Computed values

When the •Si≡Si3 defect near the Al$_2$O$_3$/Si(001) interface (0.5 Å into the Si from interface 2, the lower (001) face of Si against Al2O3, total charge +1, reaction: Si-H + H in a bond of the channel → bare Si + H2) is calculated with r2SCAN meta-GGA (remark: one path at one site in one model; the same calculation in HSE06 missed its lab check), the relative energy of the initial configuration (zero: isolated neutral dangling bond + gaseous H$_2$ + hole at the top of the Si valence band) is -0.13 eV, the transition-state energy relative to the isolated neutral dangling bond, gas-phase H$_2$ and a hole at the Si valence-band maximum is 0.70 eV and the E$_{final}$ − [E(isolated DB⁰) + E(H$_2$, gas) + E(h⁺ at Si VBM)] is 0.18 eV.

We ran HSE06 hybrid DFT on a Si DB with three O nearest neighbours near the Si(001)/SiO$_2$ interface (model #3) (3.6 Å into the amorphous SiO2 from interface 2, total charge +1, reaction: Si-H + H on an anion → bare Si + H2) (remark: one path at one site in one model; this method missed its lab check) and found that its relative energy of the initial configuration (zero: isolated neutral dangling bond + gaseous H$_2$ + hole at the top of the Si valence band) is -0.75 eV, its transition-state energy relative to the isolated neutral dangling bond, gas-phase H$_2$ and a hole at the Si valence-band maximum is 0.00 eV and its E$_{final}$ − [E(isolated DB⁰) + E(H$_2$, gas) + E(h⁺ at Si VBM)] is -0.33 eV.

When a Si dangling bond (backed by three Si, a centre of the Pb family) near the interface of Si(001)/Si$_4$O$_5$N$_2$ system (0.9 Å into the Si from interface 1, total charge +1, reaction: Si-H + H on an anion → bare Si + H2) is calculated with r2SCAN meta-GGA (remark: one path at one site in one model; the H2 is bound to the site; the same calculation in HSE06 missed its lab check), the relative energy of the initial configuration (zero: isolated neutral dangling bond + gaseous H$_2$ + hole at the top of the Si valence band) is -0.20 eV, the transition-state energy relative to the isolated neutral dangling bond, gas-phase H$_2$ and a hole at the Si valence-band maximum is 0.80 eV and the E$_{final}$ − [E(isolated DB⁰) + E(H$_2$, gas) + E(h⁺ at Si VBM)] is 0.55 eV.

When the •Si≡Si3 defect near the HfO$_2$/Si(001) interface (0.6 Å into the Si from interface 1, the upper (001) face of Si against HfO2, total charge +1, reaction: Si-H + H in a bond of the channel → bare Si + H2) is calculated with HSE06 hybrid DFT (remark: one path at one site in one model; this method missed its lab check), the relative energy of the initial configuration (zero: isolated neutral dangling bond + gaseous H$_2$ + hole at the top of the Si valence band) is -0.59 eV, the transition-state energy relative to the isolated neutral dangling bond, gas-phase H$_2$ and a hole at the Si valence-band maximum is 1.90 eV and the E$_{final}$ − [E(isolated DB⁰) + E(H$_2$, gas) + E(h⁺ at Si VBM)] is 0.06 eV.